First-principles data

HSE06 + spin-orbit coupling gives Cd4 O5 Zn1 (I4, No. 79) a undoped Seebeck coefficient (a, 600 K) of -618 μV/K, a undoped Seebeck coefficient (a, 900 K) of -396 μV/K, a undoped Seebeck coefficient (c, 600 K) of -572 μV/K and a undoped Seebeck coefficient (c, 900 K) of -338 μV/K.
HSE06 + spin-orbit coupling predicts that p-type conduction in Nb1 O5 P1 (Pna2₁, No. 33) has a Seebeck coefficient at 300 K (doping 1e+18 per cm³) of 699 μV/K, a Seebeck coefficient at 300 K (doping 1e+19 per cm³) of 501 μV/K, a Seebeck coefficient at 300 K (doping 1e+20 per cm³) of 303 μV/K and a Seebeck coefficient at 300 K (doping 1e+21 per cm³) of 110 μV/K.
r2SCAN + spin-orbit coupling predicts that CB electrons in Mg1 S1 (R3m, No. 160) has a highest power factor over relaxation time (with a coefficient of at least 100 microvolt per K, 600 K) of 6.0 ×10¹⁰ W/(m K² s) and a highest power factor over relaxation time (with a coefficient of at least 100 microvolt per K, 900 K) of 12 ×10¹⁰ W/(m K² s).
r2SCAN meta-GGA gives F6 Ga1 In3 (Fmmm, No. 69) an energy above hull of 96 meV/atom, a cohesive energy of 3.72 eV/atom and a density of 4.94 g/cm³.
r2SCAN meta-GGA gives SrBiO3 (R3) a largest Pockels coefficient of 4.57 pm/V, a largest n3r of 42.1 pm/V and a largest n3r over the permittivity along the field of 1.89 pm/V.
r2SCAN meta-GGA predicts that Ca2 Ge3 O8 (C2/m, No. 12) has a percent change of axes for 1 percent of volume (a) of 0.45, a percent change of axes for 1 percent of volume (b) of 0.33 and a percent change of axes for 1 percent of volume (c) of 0.23.
r2SCAN meta-GGA gives Ag1 Cu1 Hg1 S4 Sn1 (I4̄, No. 82) a vibrational free energy (50 K) of 30 meV/atom, a vibrational free energy (100 K) of 24 meV/atom, a vibrational free energy (200 K) of 0.0 meV/atom, a vibrational free energy (298 K) of -34 meV/atom, a vibrational free energy (600 K) of -182 meV/atom and a vibrational free energy (1000 K) of -437 meV/atom.
HSE06 + spin-orbit coupling gives p-type conduction in As1 La1 Pd1 (P6₃/mmc, No. 194) a Seebeck coefficient at 900 K (doping 1e+18 per cm³) of 5 μV/K, a Seebeck coefficient at 900 K (doping 1e+19 per cm³) of 6 μV/K, a Seebeck coefficient at 900 K (doping 1e+20 per cm³) of 17 μV/K and a Seebeck coefficient at 900 K (doping 1e+21 per cm³) of 34 μV/K.